DFT results

| compound | symmetry | case | method | remark | result |
|---|---|---|---|---|---|
| (110) tetragonal CaYPt2 surface | P4/mmm | 9.8 Å film | vdW-DF-C09 | doubtful: it includes the strain energy of another functional's geometry | surface energy σ 1.34 J/m² |
| Pb3S2Br2 | C2/m | - | r2SCAN | - | average volume per atom 33.2 Å³ per atom |
| tetragonal ordered Ga0.125Al0.875P | P-42m | - | HSE06 | - | calculated largest eigenvalue gap in the neighborhood of the Fermi level 2.287 eV; calculated E_LUMO − E_HOMO 2.287 eV |
| (11-20) hexagonal GdPtP surface | P-6m2 | 8.2 Å film | HSE06 | doubtful: it includes the strain energy of another functional's geometry | surface energy σ 1.47 J/m² |